Calculated properties

formula & system & functional & remark & average bond length for the stretching mode [angstrom] \\
\hline
amorphous SiO$_2$ surface with 4.1 OH groups per nm² & band of the C-C stretch of CH bonded to two C and Hf (one mode per cell) at the reacting site before the step O-H* + (O)2Hf(C5H5)(NMe2)* → (O)3Hf(C5H5)* + HNMe2 (earlier: HfCp(NMe2)3 binds at O-H and loses NMe2 as HNMe2, then the grafted group loses NMe2 as HNMe2 to another O-H), 1.5 nm² per periodic cell & rev-vdW-DF2 & one small patch, and a learned potential made the glass & 1.422 \\